Crystal & Method & Remark & Activation barrier from the adsorbed reactant [eV] & Energy of the transition state relative to the gas-phase reactant [eV] \\
\hline
scission of chemisorbed CH₂NH into adsorbed CHNH and adsorbed H on CsCl-type RuSi(110) with Ru/Si termination & r2SCAN+rVV10//rev-vdW-DF2 & the same calculation in rev-vdW-DF2 missed its lab check & 0.67 & -0.72 \\